| Formula | Space group | Method | Result |
|---|---|---|---|
| TaNb$_5$C$_6$ | C2/m | DFT-r2SCAN | heat of formation -0.6 eV atom⁻¹ |
| Ba$_2$SrSeO$_6$ | Fm$\bar{3}$m | diffusion Monte Carlo on cohesion (with LDA's fixed nodes, against r2SCAN+rVV10) | cohesive energy correction ΔE$_{coh}$ from diffusion quantum Monte Carlo -0.36 eV atom⁻¹ |